Compound  Symmetry  Case  Method  Remark  Result
reaction Ti(CH3)2Cp2* → Ti(CH3)2(Cp)* + (Cp)* on Si-terminated C54-TiSi2(111) precovered with 2.8 (Cp) per nm²  -  1.82 nm² cell  rev-vdW-DF2  -  Ti-C distance in the transition state (breaking bond) 3.30 Å; magnitude of the transition state's imaginary frequency (rigid slab) 21 cm-1; net Bader charge on the adsorbate in the transition state -0.18 e; zero-point correction to the forward barrier -0.06 eV
single N atom inserted into amorphous Ta<sub>50</sub>N<sub>32</sub>O<sub>18</sub>  -  in one cell, at the highest saddle of the easiest endless path, with nearby atoms Ta 1.98, Ta 2.03, Ta 2.08, Ta 2.13 Å away, without zero-point energy  RPBE on rescaled r²SCAN geometries  not checked against measurements; a most stable site has a host atom moved to another place, and a lower one may have been missed; an unconverged hop may be higher; exchange with the host's own atoms wasn't searched, and may be easier; for H in metallic glasses such barriers are mostly above the measured ones; a learned potential made the glass  activation energy of diffusion 2.13 eV
Ti<sub>2</sub>AlN  P6<sub>3</sub>/mmc, hexagonal  chlorine trapped by the titanium vacancy, Cl next to 3 Ti, one Al atom moved from its own site to a site of Ti, including the vacancy's formation, Cl taken from Cl2 gas, removed Ti referred to the pure element  DFT-r2SCAN  not checked against measurements  solution energy (without zero-point energy) 3.04 eV; solution energy (with zero-point energy) 3.07 eV
amorphous In-Ga-Zn oxide (In:Ga:Zn = 4:1:1)  -  O atom (of a hydroxyl; neighbours Zn at 2.06 Å (which has 4 O), In at 2.28 Å (6 O), In at 2.32 Å (5 O); H at 0.969 Å; 0.97 Å from the defect) at interstitial H (charge -1; as a hydroxyl; nearest metals Zn at 2.4 Å, In at 2.6 Å, In at 2.7 Å, In at 3.0 Å and In at 3.3 Å)  LAK ΔSCF on r²SCAN geometries  a learned potential made the glass; metals trap two of the electrons, and in HSE06 such forms are almost never as stable as charge +1; includes a lasting rearrangement of the glass; without the cell's charged background, about 0.2 eV higher per unit of positive charge  core-level O 1s binding-energy shift (relative to its element's mean in the defect-free film) 1.81 eV